First-principles data

We ran r2SCAN on interstitial hydrogen in low-density amorphous InGaZnO$_4$ (4.75 g/cm³) (q = -1, H–Ga = 1.72 Å, H–Zn = 1.73 Å, nearest O at 2.73 Å from H) (remark: a learned potential made the glass; this method's wavenumbers just missed their lab check) and found that its highest harmonic wavenumber of H is 1506 cm-1 and its net charge on H by Bader partitioning is -0.47 e.

When an O atom (neighbours Zn at 2.00 Å (which has 4 O), In at 2.15 Å (5 O), In at 2.19 Å (5 O), In at 2.20 Å (6 O)) in non-crystalline In–Ga–Zn oxide with [In]:[Ga]:[Zn] = 3:1:2 (sample 2, generated by quenching, no defect introduced) is calculated with LAK ΔSCF on r²SCAN geometries (remark: not checked against measurements; a learned potential made the glass), the ΔBE(O 1s) relative to the O mean in the defect-free film is 0.39 eV.

We ran HSE06-D3(BJ)//r²SCAN+rVV10 on a neutral C atom on Ge's site in clean (001) surface of germanium with 2×1 periodicity (in-plane supercell area 1.28 nm²) (remark: r2SCAN+rVV10 missed its lab check) and found that its segregation energy from the ninth to the top atomic layer, negative if favourable is -0.46 eV, its E(layer 2) − E(layer 9) is -0.25 eV, its segregation energy from the ninth to the third atomic layer (between the dimer rows), negative if favourable is 0.31 eV, its segregation energy from the ninth to the third atomic layer (under a dimer row), negative if favourable is -0.60 eV, its segregation energy from the ninth to the fourth atomic layer (between the dimer rows), negative if favourable is 0.25 eV and its layer-9-to-layer-4 segregation energy, beneath-dimer-row position, negative values favour segregation is -0.55 eV.

When Zn migration by the vacancy mechanism in wurtzite AlN (space group P63mc) (path: the lowest for long-range travel within one plane, on Al's site, paired with a vacancy of Al, charge -4) is calculated with r2SCAN (remark: the pair may not be bound; a rival form or path lies close; not checked against measurements), the ΔV$_m$ (> 0 if the migration barrier rises under compression) is -1.8 Å³, the ∂E$_m$/∂ε$_{biax}$ in the (001) plane, tensile strain positive is 89 meV/%, the lower limit over orientations of the slope of hopping barrier versus tensile strain, uniaxial loading along [100] is -33 meV/% and the max. dE_m/dε over orientations (uniaxial stress ∥ [100], tensile ε > 0) is 130 meV/%.

When PH$_3$ on the Si(100)-(2×1):Cl surface, one Cl on every dimer atom (molecularly adsorbed at 0.85 per nm²) is calculated with r²SCAN+rVV10, the deformation energy of the substrate is 0.00 eV, the molecular deformation energy on adsorption is 0.00 eV, the interaction energy between the deformed adsorbate and the deformed surface is -0.15 eV, the nonlocal correlation contribution to the adsorption energy (dispersion) is -0.10 eV, the change in zero-point vibrational energy on adsorption is 0.02 eV and the largest harmonic wavenumber of the adsorbed species is 2411 cm-1.

When Si at a substitutional site (SiW) in cubic W (space group Im-3m) is calculated with RPBE on r²SCAN geometries (remark: not checked against measurements), the dissolution energy of Si, referenced to bulk Si is 0.44 eV.

When the recoil ejection of SiH from the surface of α-cristobalite SiO2(101) with 4.9 Si-H per nm² (one run with SiH recoiling as a unit at an initial 23.13 eV along the outward normal, bound to the surface by 3 Si–O bonds, its Si starting 1.35 Å below the uppermost atom, 1.63 nm² supercell at 0 K) is calculated with r²SCAN molecular dynamics, the maximum atomic displacement in the slab as the SiH clears the surface is 0.78 Å.

When methoxytrimethylsilane adsorbed on amorphous HfO$_2$ with 6.7 OH/nm² (cell footprint 1.19 nm², gas pressure set to 10 Pa) is calculated with transition-state theory on HSE06-D3(BJ)//r²SCAN+rVV10 (remark: not checked against measurements; one patch of a glass that a learned potential made), the base-10 logarithm of the equilibrium fractional coverage of the intact adsorbate at 250 °C, without reactions is -2.1.

When the formation of AlF$_2$ and SiCl$_3$F from AlF$_3$ and SiCl$_3$ via gas-phase abstraction is calculated with CCSD(T)//ωB97X-D3(BJ), the reaction enthalpy ΔH$_r$ (298 K) is 1.7 kJ/mol.

We ran r2SCAN on Ir on Si's site in beta-Si3N4 (space group P63/m) (net spin 2 μB at charge -1 and 1 μB at charge -2) (remark: the spin is unsure; such values missed their lab check) and found that its emission linewidth at 0 K for hole capture by the -2 charge state is 0.46 eV.

When H at the coincidence-site interface formed by Mo(110) and 3C-SiC(111) with Si termination (area per solute 0.84 nm², supercell with 6:5 surface cells, rotation angle 19.5°, in-plane strains in SiC of 2.3% and 0.2%) is calculated with r2SCAN (remark: this method missed its lab check; an idealized interface, with no sites tried inside the SiC), the solute-induced change in the work of separation per solute atom in the Rice-Wang model, solute on the Mo side after fracture (negative = embrittling) is -0.75 eV and the segregation-induced change in ideal work of fracture per unit area, solute ending up on the Mo fracture surface is -0.14 J/m².

When the exchange of a solute Re atom with a neighboring Ru vacancy in hexagonal Ru (space group P6$_3$/mmc) (2.7 Å hop along (1, 1, 0) in fractional coordinates) is calculated with LAK + a wind-force scattering model (remark: the same calculation in r2SCAN missed its lab check; its sign is often wrong in transition metals), the electron-wind parameter K = ρZ_wind for I ∥ jump vector, counted negative when the wind drives the atom along the electron flow is 194 uOhm cm.